DFT results

We ran HSE06 on r2SCAN geometries on an O atom (bonded to 2 Ga and 1 Zn; 3.64 Å from the defect) at an O vacancy (charge +2; the missing O was bonded to 1 In and 2 Ga; nearest metals Ga at 2.1 Å, In at 2.2 Å, Ga at 2.4 Å, Zn at 3.0 Å and Ga at 3.0 Å) in amorphous InGaZnO4 generated with a cooling rate of 270 K/ps (remark: such values missed their lab check; a learned potential made the glass; includes a lasting rearrangement of the glass) and found that its nuclear quadrupole coupling constant C_Q of ¹⁷O is 5.15 MHz.